DFT results

Crystal & Space group & Functional & L* value & Color coordinate a* & b* & C* \\
\hline
Ba2SrAg3Bi4 & P-4m2 & r2SCAN+rVV10 & 71 & 0.00 & -3 & 3 \\
YScPd$_{14}$ & P4/mmm & DFT-r2SCAN & 78 & 3 & -5 & 6 \\
Hf$_2$Se$_3$ & C2/m & DFT-r2SCAN & 57 & 12 & 4 & 13 \\
Mg$_2$Ir$_5$PtB$_2$ & P4/mbm & DFT-r2SCAN & 80 & -1 & 4 & 4 \\
LaNiSb & P$\bar{6}$m2 & DFT-r2SCAN & 69 & -1 & 5 & 6 \\
ScZr6Zn2 & C2/m & DFT-r2SCAN & 80 & 1 & 0.00 & 1 \\
Y$_3$AgGa$_3$Ge$_2$ & P$\bar{6}$2m & DFT-r2SCAN & 79 & -1 & -3 & 3 \\
Ca$_2$LaSnO & P4/mmm & DFT-r2SCAN & 68 & -2 & -4 & 4 \\
NbPd$_2$Au$_6$ & C2/m & DFT-r2SCAN & 83 & -2 & -3 & 3 \\
Ta$_5$Cr$_4$Mn & P4/mmm & DFT-r2SCAN & 78 & 0.00 & -2 & 2 \\
ZrCu2 & Cmcm & DFT-r2SCAN & 79 & 0.00 & 5 & 5 \\
Pd$_4$CuAl & Cmmm & DFT-r2SCAN & 81 & 2 & 6 & 6 \\
CuPtO$_2$ & Pmmm & r2SCAN+U & 68 & -2 & 15 & 15 \\
Zr$_6$Zn$_5$Al & Immm & DFT-r2SCAN & 81 & -2 & 2 & 3 \\
SmRh$_2$B$_2$C & I4/mmm & DFT-r2SCAN & 75 & 0.00 & -3 & 3 \\
Mg$_2$Au$_9$Zn & P4/mmm & DFT-r2SCAN & 82 & 9 & 8 & 12 \\